First-principles data

GaAlNP (Pmm2, No. 25), +1% biaxial strain in the (001) plane / SevenNet-l3i5 (machine-learned potential) / cell volume per atom: 15.3 Å3/atom
SrCuSb (P6_3/mmc, No. 194), +1% biaxial strain in the (0001) plane / DFT (PBEsol) / cell volume per atom: 25.4 Å3/atom
Ga2AlNP2 (Imm2, No. 44), at 20 GPa / PBE+D3(BJ) / cell volume per atom: 14.6 Å3/atom
BiAlS3 (R3c, No. 161) / MACE-MPA-0 (machine-learned potential) / cell volume per atom: 21.9 Å3/atom